First-principles data

According to DFT-r2SCAN, Pd₅Au₂ (space group C2/c, monoclinic) has a closest Pd–Pd contact distance of 2.75 Å and a shortest Pd–Au distance of 2.78 Å.
According to DFT-r2SCAN, Tm₆Co₃₀P₁₉ (space group P-6, hexagonal) has a total moment (4f moments not included) of 8.81 μB per formula unit, a magnetic polarization J with 4f moments omitted of 0.16 T and a spin polarization P at E_F (%, excl. 4f moments) of 25.
At the DFT-r2SCAN level, Mg₆TiO₈ (space group Fm-3m, cubic) shows a mean Bader effective charge Q_B of Mg of 1.75 e, a mean Bader effective charge Q_B of Ti of 2.30 e and a mean Bader effective charge Q_B of O of -1.60 e.
At the DFT-r2SCAN level, CaMg₂Rh₂ (space group P4/mbm, tetragonal) shows an optical reflectivity R at 450 nm of 50 %, an optical reflectivity R at 550 nm of 52 %, an optical reflectivity R at 633 nm of 50 % and an optical reflectivity R at 650 nm of 51 %.
According to DFT-r2SCAN, MgNiAl₄ (space group Cmcm, orthorhombic) has a density of states at the Fermi level of 0.30 per eV per atom.
According to DFT-r2SCAN, Ba₃Al₂Sn₃ (space group Cmcm, orthorhombic) has a worst-axis resistivity scaling figure of merit ρ_0 × λ of 144 ×10⁻¹⁶ Ω m².
According to DFT-r2SCAN, KTaF6 (space group Fm-3m) has a mean Bader effective charge Q_B of K of 0.94 e, a mean Bader effective charge Q_B of Ta of 3.30 e and a mean Bader effective charge Q_B of F of -0.71 e.
At the DFT-r2SCAN level, ScMo (space group P4/nmm) shows a shear modulus of 54.9 GPa, a Young modulus of 139 GPa, a Poisson's ratio of 0.27, a volumetric mass density of 5.99 g/cm^3, a hydrostatic bulk modulus of 94.6 GPa and a universal elastic anisotropy index of 0.89.
According to r2SCAN+rVV10, C₄H₆N₆O₃ (space group C2/c, monoclinic) has a m_e* of 32.00 m₀.
At the DFT-r2SCAN level, Y12Cu6Bi (space group Im-3) shows a principal component of the electric field gradient at the yttrium site of -5.34 ×10²¹ V/m², an yttrium electric field gradient (EFG) asymmetry parameter of 0.52, a principal component of the electric field gradient at the copper site of 5.60 ×10²¹ V/m², a copper electric field gradient (EFG) asymmetry parameter of 0.78, an absolute value of eQV_zz/h at the copper nucleus of 29.8 MHz and a highest-frequency Cu NQR line of 16.3 MHz.
According to DFT-r2SCAN, Cu₃Au₇ (space group C2/m, monoclinic) has an ε_2 at 3 eV excluding the intraband (Drude) term of 7.7 and an ε_2 at 5 eV excluding the intraband (Drude) term of 4.9.
According to DFT-r2SCAN, Cu10ZnAl6 (space group P-31m) has a plasma frequency ω_p of 5.58 eV, a v_F,rms of 8.85 ×10⁵ m/s, a ρ_0λ product of 15.3 ×10⁻¹⁶ Ω m², a minimum plasma frequency of 5.30 eV, a largest principal plasma frequency of 6.10 eV and a ρλ product along the best axis of 13.4 ×10⁻¹⁶ Ω m².
According to DFT-r2SCAN, ZnInSn2 (space group P4/mmm) has an electronic density of states N(E_F) with SO coupling of 0.47 per eV per atom.
According to DFT-r2SCAN, Na₃LiZr₂O₆ (space group C2/m, monoclinic) has a calculated bandgap of 4.99 eV.
At the DFT-r2SCAN level, Pd₄Pt₃Au (space group C2/m, monoclinic) shows a plasma frequency ω_p of 4.68 eV, a v_F,rms of 3.00 ×10⁵ m/s, a ρ_0λ product of 8.80 ×10⁻¹⁶ Ω m², a minimum plasma frequency of 4.46 eV, a largest principal plasma frequency of 4.95 eV and a ρλ product along the best axis of 7.96 ×10⁻¹⁶ Ω m².
According to r2SCAN+U, RbLuFeO3 (space group Cmcm) has a shortest Fe–O distance of 1.96 Å, a shortest Lu–O distance of 2.25 Å and a shortest Rb–O distance of 2.96 Å.
According to DFT-r2SCAN, Sr2MgPt4As3 (space group P-4m2) has a worst-axis resistivity scaling figure of merit ρ_0 × λ of 22.5 ×10⁻¹⁶ Ω m².
At the r2SCAN+U shifted to the HSE06 gap level, MnAsO₄ (space group Pnc2, orthorhombic) shows a refractive index in the long-wavelength limit of 2.23, a clamped-ion dielectric permittivity ε(∞) of 4.96, a refractive index n (λ = 589 nm) of 2.40, a Δn (long-wavelength limit) of 0.090, a Δn(589 nm) of 0.174 and an optical absorption edge at 1 μm⁻¹ (direct transitions only) of 2.37 eV.
At the r2SCAN+rVV10 shifted to the HSE06 gap level, C₈H₁₀O₈P₂U (space group P2₁/c, monoclinic) shows an optical absorption edge at 1 μm⁻¹ (direct transitions only) of 3.50 eV, a calculated blueshift of the absorption onset from the bandgap of 0.47 eV, an optical absorption edge at 10 μm⁻¹ (direct transitions only) of 5.02 eV, a direct optical absorption coefficient α at λ = 589 nm of 0.00 per μm and a maximum theoretical PV efficiency for a 0.5-micrometer-thick absorber (direct absorption only) of 1.3 %.
According to DFT-r2SCAN, Li₂PtGa₂ (space group R-3m, rhombohedral) has an electronic density of states N(E_F) with SO coupling of 0.25 per eV per atom.
According to r2SCAN+rVV10, Bi2SeCl2 (space group C2/m) has an energy separation between the two highest valence bands of 0.05 eV.
According to DFT-r2SCAN, CaPdSi (space group Pnma) has a 3d-projected local density of states at the Fermi level per eV per calcium atom of 0.34, a 4d-projected local density of states at the Fermi level per eV per palladium atom of 0.25 and a 3p-projected local density of states at the Fermi level per eV per silicon atom of 0.68.
According to r2SCAN+U+rVV10, Mn3In2I8 (space group C2/m) has a magnitude of the Mn spin magnetic moment with spin-orbit coupling of 4.62 μB.
At the r2SCAN+rVV10 level, C₃₄H₂₈N₆O₂ (space group P-1, triclinic) shows a ΔE_hull of 211 meV per atom, an atomisation energy per atom of 5.21 eV/atom and a volumetric mass density of 1.42 g/cm^3.